Simulation summary

non-crystalline Ga-Zn oxide of metal composition Ga:Zn = 1:1, O atom (of a hydroxyl; neighbours Zn at 1.99 Å (which has 4 O), Zn at 2.01 Å (4 O), Zn at 2.04 Å (4 O); H at 1.028 Å; 1.03 Å from the defect) at interstitial H (charge -1; as a hydroxyl; nearest metals Zn at 2.2 Å, Zn at 2.3 Å, Zn at 2.4 Å, Zn at 2.5 Å and Zn at 2.8 Å)
functional: LAK ΔSCF on r²SCAN geometries
remark: a learned potential made the glass; metals trap two of the electrons; includes a lasting rearrangement of the glass; without the cell's charged background, about 0.2 eV higher per unit of positive charge
ΔE_B(O 1s) with respect to the pristine-film O average: 1.32 eV

non-crystalline Ga-Zn oxide of metal composition Ga:Zn = 5:1, O atom (of a hydroxyl; neighbours Ga at 1.86 Å (which has 5 O), Ga at 1.94 Å (5 O); H at 0.997 Å; 1.0 Å from the defect) at interstitial H (charge +1; as a hydroxyl; nearest metals Ga at 2.3 Å, Ga at 2.3 Å, Ga at 2.5 Å, Ga at 3.3 Å and Ga at 3.3 Å)
functional: LAK ΔSCF on r²SCAN geometries
remark: a learned potential made the glass; without the cell's charged background, about 0.2 eV higher per unit of positive charge
ΔE_B(O 1s) with respect to the pristine-film O average: 1.23 eV

non-crystalline In-Ga oxide of metal composition In:Ga = 2:1, O atom (neighbours Ga at 1.91 Å (which has 4 O), In at 2.15 Å (4 O), In at 2.23 Å (6 O), In at 2.30 Å (5 O); 2.61 Å from the defect) at an O vacancy with one H 2.6 Å away (charge -1; as H on metal; the missing O was bonded to 3 In and 1 Ga; the metals nearest to the vacant site are In at 1.7 Å, Ga at 2.2 Å, In at 2.2 Å, Ga at 2.5 Å and Ga at 3.5 Å)
functional: LAK ΔSCF on r²SCAN geometries
remark: not checked against measurements; a learned potential made the glass; metals trap two of the electrons, and in HSE06 such forms are almost never as stable as charge +1; without the cell's charged background, about 0.2 eV higher per unit of positive charge
ΔE_B(O 1s) with respect to the pristine-film O average: 0.18 eV

(0001)-oriented hexagonal La2O3 with a hydroxylated surface carrying 10.0 OH sites per nm², surface O atom (bonded to H and 3 La, and to Al of the adsorbate; 0.1 Å above the adsorbate-free surface's top heavy atom) beside the adsorbed product of the step O-H* + O-AlMeCl* → (O)2AlCl* + CH4 (earlier: AlMe2Cl monomer binds at O-H and loses Me as CH4), coverage 0.83 per nm²
functional: PBEsol ΔSCF on r²SCAN+rVV10 geometries
remark: its lab check passed, but had no case like this; one of several forms of this termination; the surface is metastable, as it has a lower form; the substrate's O line converged slowly; the product may have lower forms; a little less sure, as it converged slowly
O 1s CLS relative to the substrate component: 3.11 eV

non-crystalline HfO2 carrying 6.7 OH per nm² of surface, O atom (in a molecule with no bond to the surface; bonded to S; one of 2 alike) of intact adsorbed MeSO3H, coverage 0.84 per nm²
functional: r²SCAN ΔSCF on r²SCAN+rVV10 geometries
remark: not checked against measurements; one small patch, and a learned potential made the glass; at best metastable, as a reacted form is lower
core-level shift (CLS) of O 1s with respect to O bound to S in the free methanesulfonic acid molecule: -1.65 eV
initial-state part of the O 1s shift (relative to O bonded to S in gaseous MeSO3H): -0.53 eV
final-state (screening) part of the O 1s shift (relative to O bonded to S in gaseous MeSO3H): -1.12 eV

monoclinic Ga2O3, Li-F pair (LiGa–FO), charge -1, on the O site with 3 Ga at 1.84 to 1.94 Å and the Ga site with 4 O at 1.84 to 1.87 Å, atom: O with 2 Ga at 1.78 to 1.84 Å and 1 Li at 1.84 Å, 1.8 Å from the defect
functional: r²SCAN ΔSCF
remark: such values missed their lab check
oxygen 1s core-electron binding energy minus its value at the same site in the defect-free lattice: -1.67 eV
O 1s XPS chemical shift vs. the mean of all oxygen sites in the defect-free crystal: -1.55 eV
initial-state component of the oxygen 1s XPS chemical shift, referenced to the same crystallographic site in the defect-free host: -1.75 eV
final-state term of the O 1s CLS (referenced to the equivalent site in the defect-free bulk): 0.08 eV

a-Al2O3-coated a-In3GaZn2O8, O atom (bonded to 1 H at 1.00 Å and 3 In at 2.23 to 2.33 Å; bonded to the added H; 5.8 Å into the amorphous In3GaZn2O8 from the interface) at an O vacancy with added 2 H (charge +4; 6.8 Å into the amorphous In3GaZn2O8 from the interface) in a stack
functional: r²SCAN ΔSCF on HSE06 geometries
remark: atoms' shifts narrowly missed their lab check; one small model of the interface; includes a wider rearrangement of the stack; an unsure alignment; the passivant doesn't stay bonded at the defect; the defect has rebonded away from its first site
O 1s BE shift vs. the same atom without the defect: 1.73 eV

H-covered Ru(0001) (θ = 1 ML, fcc sites), O atom (bonded to S, and to Ru of the surface) of intact adsorbed SO2, coverage 0.99 per nm²
functional: PBEsol ΔSCF on r²SCAN+rVV10 geometries
remark: not checked against measurements; a bond of the surface opens
BE(O 1s) + Φ(adsorbate-free surface) − BE(O 1s, O bonded to S in SO2 gas): -4.48 eV

HfSiO4 (space group I41/amd, No. 141), vacancy-F pair (VO–FO), charge -1, atom: O with 1 Si at 1.75 Å and 2 Hf at 2.10 to 2.21 Å, 4.8 Å from the defect
functional: r²SCAN ΔSCF
remark: such values missed their lab check; less sure, as charge may have moved towards the hole
ΔBE(O 1s) vs. defect-free bulk: -1.15 eV
ΔE_B(O 1s) due to final-state effects (vs. the pristine host): -0.29 eV

(001)Si/HfSiO4 structure, O atom (bonded to 1 Si at 1.62 Å and 1 Hf at 1.94 Å with an angle of 178°; 2.1 Å from the defect's centre; 0.5 Å into the amorphous HfSiO4 from the interface) at an O vacancy (charge 0; 0.4 Å into the amorphous HfSiO4 from the interface) in a stack
functional: HSE06 ΔSCF
remark: atoms' shifts narrowly missed their lab check; one small model of the interface
O 1s core-level shift with respect to the mean binding energy in the interior of a-HfSiO4 without the defect: -0.65 eV

baddeleyite (ZrO2), Y-Hf pair (YZr–HfZr), charge -1, atom: O with 2 Zr at 2.14 to 2.22 Å, 1 Hf at 2.18 Å and 1 Y at 2.25 Å, 2.2 Å from the defect
functional: HSE06 ΔSCF on r²SCAN geometries
remark: such values missed their lab check
oxygen 1s core-electron binding energy minus its value at the same site in the defect-free lattice: -0.29 eV
O 1s XPS chemical shift vs. the mean of all oxygen sites in the defect-free crystal: -0.05 eV

SiO2/Si0.75Ge0.25(110) strained to Si, O atom (bonded to 1 P at 1.61 Å and 1 Si at 1.63 Å with an angle of 152°; bonded to the added P; 1.8 Å into the amorphous SiO2 from the interface) at a Si dangling bond (backed by two O and one Si) with P in place of the Si (charge 0; 1.5 Å into the amorphous SiO2 from the interface) in a stack
functional: PBEsol ΔSCF on HSE06 geometries
remark: atoms' shifts narrowly missed their lab check; one small model of the interface
O 1s BE shift vs. the same atom without the defect: 0.15 eV
O 1s ΔBE, initial-state part (with defect minus without, same atom): 0.50 eV
final-state (screening) contribution to the O 1s binding energy shift relative to the same atom in the defect-free structure: -0.35 eV

amorphous SiO2 with an orthorhombic Hf0.5Zr0.5O2(100) overlayer, O atom (bonded to 2 Hf at 2.05 to 2.59 Å and 2 Zr at 2.08 to 2.12 Å; 2.8 Å from the defect's centre; 2.9 Å into the orthorhombic Hf0.5Zr0.5O2 from the interface) at an O vacancy (charge 0; 4.5 Å into the orthorhombic Hf0.5Zr0.5O2 from the interface) in a stack
functional: HSE06 ΔSCF
remark: atoms' shifts narrowly missed their lab check; one small model of the interface; the alloy is an ordered stand-in
O 1s BE shift vs. the same atom without the defect: -0.02 eV

amorphous mixed oxide of indium, gallium and zinc in the atomic proportions 3:2:1, O atom (neighbours Ga at 1.83 Å (which has 4 O), Zn at 1.94 Å (4 O), In at 2.35 Å (6 O), In at 2.50 Å (6 O); 2.53 Å from the defect) at an O vacancy (charge +2; the missing O was bonded to 2 In and 1 Ga; nearest metals Ga at 2.3 Å, In at 2.5 Å, In at 2.6 Å, Zn at 2.9 Å and In at 3.1 Å)
functional: HSE06 ΔSCF on r²SCAN geometries
remark: not checked against measurements; a learned potential made the glass; without the cell's charged background, about 0.2 eV higher per unit of positive charge
ΔE_B(O 1s) with respect to the pristine-film O average: 0.34 eV

hydroxylated wurtzite ZnO(0001) surface with 5.6 OH per nm² in bridge sites, O atom (in C2H7O3Sn; bonded to C and Sn) of the adsorbed product of the step O-Sn(OMe)3* + H2O → O-Sn(OH)(OMe)2* + MeOH (earlier: Sn(OMe)4 monomer binds at O-H and loses OMe as MeOH), coverage 0.92 per nm²
functional: r²SCAN ΔSCF on r²SCAN+rVV10 geometries
remark: not checked against measurements; the slab has an unscreened polarization field; the product may have lower forms
core-level O 1s binding-energy shift (relative to O bonded to C and Sn in gaseous Sn(OMe)4): -3.14 eV
initial-state part of the O 1s shift (relative to O bonded to C and Sn in gaseous Sn(OMe)4): -2.02 eV
final-state (screening) part of the O 1s shift (relative to O bonded to C and Sn in gaseous Sn(OMe)4): -1.12 eV

non-crystalline Ga-Zn oxide of metal composition Ga:Zn = 2:1, O atom (neighbours Ga at 1.85 Å (which has 4 O), Ga at 1.87 Å (3 O), Zn at 1.93 Å (4 O); 2.94 Å from the defect) at an O vacancy holding one H (charge -1; as H on metal; the missing O was bonded to 3 Ga; nearest metals Ga at 1.7 Å, Ga at 1.8 Å, Ga at 2.2 Å, Zn at 2.9 Å and Ga at 3.1 Å)
functional: LAK ΔSCF on r²SCAN geometries
remark: not checked against measurements; a learned potential made the glass; metals trap two of the electrons; without the cell's charged background, about 0.2 eV higher per unit of positive charge
ΔE_B(O 1s) with respect to the pristine-film O average: -0.53 eV

amorphous ZrO2 on amorphous Al2O3, O atom (bonded to 1 Al at 1.96 Å and 2 Zr at 1.99 to 2.13 Å; 2.3 Å from the defect's centre; 0.9 Å into the amorphous ZrO2 from the interface) at an O vacancy (charge 0; 1.1 Å into the amorphous Al2O3 from the interface) in a stack
functional: HSE06 ΔSCF
remark: atoms' shifts narrowly missed their lab check; one small model of the interface
O 1s BE shift vs. the same atom without the defect: 0.11 eV

amorphous mixed oxide of indium, gallium and zinc in the atomic proportions 2:3:1, O atom (neighbours Ga at 1.86 Å (which has 4 O), Ga at 1.93 Å (5 O), In at 2.24 Å (6 O); 2.55 Å from the defect) at interstitial H (charge -1; as H on metal; nearest metals Ga at 1.7 Å, Zn at 1.7 Å, Ga at 2.5 Å, In at 3.5 Å and In at 3.6 Å)
functional: HSE06 ΔSCF on r²SCAN geometries
remark: not checked against measurements; a learned potential made the glass; usually not the lowest form at this charge; includes a lasting rearrangement of the glass; without the cell's charged background, about 0.2 eV higher per unit of positive charge
ΔE_B(O 1s) with respect to the pristine-film O average: -0.24 eV

amorphous mixed oxide of indium, gallium and zinc in the atomic proportions 10:1:1, O atom (neighbours Ga at 1.90 Å (which has 4 O), In at 2.15 Å (5 O), In at 2.17 Å (5 O)), defect-free, quenched sample 7
functional: r²SCAN ΔSCF
remark: not checked against measurements; a learned potential made the glass
ΔE_B(O 1s) with respect to the pristine-film O average: 0.19 eV

amorphous mixed oxide of indium, gallium and zinc in the atomic proportions 2:1:1, O atom (neighbours Zn at 2.05 Å (which has 4 O), In at 2.16 Å (5 O), In at 2.16 Å (5 O), In at 2.38 Å (6 O); 2.57 Å from the defect) at an O vacancy holding one H (charge -1; as H on metal; the missing O was bonded to 1 Ga and 2 Zn; nearest metals Zn at 1.6 Å, Ga at 1.6 Å, Zn at 2.6 Å, Zn at 2.7 Å and Zn at 3.4 Å)
functional: HSE06 ΔSCF on r²SCAN geometries
remark: not checked against measurements; a learned potential made the glass; it may ionize in a larger cell; metals trap two of the electrons, and in HSE06 such forms are almost never as stable as charge +1; without the cell's charged background, about 0.2 eV higher per unit of positive charge
ΔE_B(O 1s) with respect to the pristine-film O average: -0.45 eV

(001)Ge/GeO2 structure, O atom (bonded to 1 H at 0.99 Å and 2 Ge at 1.88 to 1.90 Å; bonded to the added H; 4.8 Å into the amorphous GeO2 from the interface) at interstitial H (charge +1; 3.8 Å into the amorphous GeO2 from the interface) in a stack
functional: r²SCAN ΔSCF on HSE06 geometries
remark: atoms' shifts narrowly missed their lab check; one small model of the interface; a final state kept from drawing electrons into an empty level
O 1s core-level shift with respect to the mean binding energy in the interior of a-GeO2 without the defect: 2.77 eV

amorphous mixed oxide of indium, gallium and zinc in the atomic proportions 4:1:1, O atom (neighbours Ga at 1.83 Å (which has 4 O), In at 2.15 Å (4 O), In at 2.15 Å (5 O); 2.47 Å from the defect) at interstitial H (charge -1; as H on metal; nearest metals In at 1.9 Å, In at 2.0 Å, In at 2.7 Å, In at 2.9 Å and In at 3.5 Å)
functional: HSE06 ΔSCF on r²SCAN geometries
remark: not checked against measurements; a learned potential made the glass; usually not the lowest form at this charge; without the cell's charged background, about 0.2 eV higher per unit of positive charge
ΔE_B(O 1s) with respect to the pristine-film O average: -0.09 eV

sapphire (Al2O3), Cl-C pair (ClO–CAl), charge 0, atom: O with 1 C at 1.39 Å and 2 Al at 1.88 to 2.15 Å, 1.4 Å from the defect
functional: r²SCAN ΔSCF
remark: such values missed their lab check
ΔBE(O 1s) vs. defect-free bulk: 1.37 eV
initial-state contribution to the O 1s core-level shift relative to the perfect crystal: 1.66 eV
ΔE_B(O 1s) due to final-state effects (vs. the pristine host): -0.29 eV

amorphous InGaZnO4 (cooled at 3 K/ps), O atom (neighbours Ga at 1.81 Å (which has 4 O), Zn at 1.88 Å (4 O), In at 2.10 Å (5 O); 3.72 Å from the defect) at an O vacancy with one H 3.6 Å away (charge -1; as H on metal; the missing O was bonded to 2 In and 1 Zn; the metals nearest to the vacant site are Zn at 1.4 Å, Ga at 1.5 Å, In at 2.4 Å, Zn at 2.9 Å and Zn at 3.5 Å)
functional: r²SCAN ΔSCF
remark: not checked against measurements; a learned potential made the glass; metals trap two of the electrons, and in HSE06 such forms are almost never as stable as charge +1; without the cell's charged background, about 0.2 eV higher per unit of positive charge
ΔE_B(O 1s) with respect to the pristine-film O average: -0.57 eV